[ωB97M-V/SMD//B3LYP-D4 with no outer waters] [Ce(C₂F₃O₂)(H₂O)₈]²⁺ dissolved in water, tricapped trigonal prismatic, doublet, ligand bound by 1 carboxyl O; ligand, in any protonation state: trifluoroacetate: Wiberg index of the cerium–carboxyl oxygen bond = 0.30, smallest Ce–O(water) Wiberg bond index (WBI) = 0.28, max. WBI(Ce–OH2) = 0.30
[harmonic transition-state theory on rev-vdW-DF2] CH₃CH₂I(ads) → CH₃CHI(ads) + H(ads) on Rh(111) at a PF₃ precoverage of 3.0 nm⁻², supercell area of 1.01 nm² (remark: this method missed its lab check on clean surfaces' barriers; the barrier may be too high, as the path starts above the reactants' lowest state; only an estimate, as no saddle converged; may be too fast, as any rise to the separated fragments isn't counted; a reactant or product has no intact minimum; further bonds break past the saddle): log10 of the forward rate coefficient in s⁻¹ at 200 °C = 5.3, log10 of the forward rate coefficient in s⁻¹ at 300 °C = 6.6, log10 of the forward rate coefficient in s⁻¹ at 400 °C = 7.5
[RPBE//r2SCAN+rVV10] fluorinated monoclinic ZrO2(-111), with 18.0 F per nm², reaction Zr* + 4 F* + 3 H(Me2amd)(g) → Zr vacancy + ZrF(Me2amd)3(g) + 3 HF(g) (Me2amd = N,N'-dimethylacetamidinate) at a top Zr atom (originally bonded to 6 F; already out on the surface, 6.4 Å from its lattice site), in a rebuilt form of the surface, 1.33 nm² cell (remark: r2SCAN+rVV10 missed its lab check on which materials etch; the surface has many rebuilt forms, and lower ones may exist; the surface is metastable, as it has a lower form): net reaction energy per atom removed = 3.51 eV
[HSE06] near-interface O interstitial at Al₂O₃ on Al₀.₂₅Ga₀.₇₅N(0001), 0.5 Å into the Al0.25Ga0.75N from interface 1, the Ga face, (0001), of Al0.25Ga0.75N against Al2O3, bonded to 1 Al + 3 Ga at charge +2, bonded to 1 Al + 2 Ga at charge -2 (remark: one site in one model; the defect moves or rebonds away from this site; this method missed its lab check): isotropic part of the 14N hyperfine tensor at the atom with the largest spin, charge state +1 = 26.9 MHz